Simulation summary

| crystal | method | remark | result |
|---|---|---|---|
| reaction InF(NH<sub>2</sub>)(g) + e⁻ → In(NH<sub>2</sub>)⁺(g) + F(g) + 2e⁻ | B2GP-PLYP-D3(BJ)//ωB97X-D3(BJ) | not checked against measurements | thermochemical threshold energy at 0 K 10.90 eV |
| AlHCp adsorbed on Al/Ir-terminated IrAl(110) | r2SCAN+rVV10//rev-vdW-DF2 | the same calculation in rev-vdW-DF2 missed its lab check | formation energy (against Al(s), CH4(g) and H2(g)) 3.44 eV |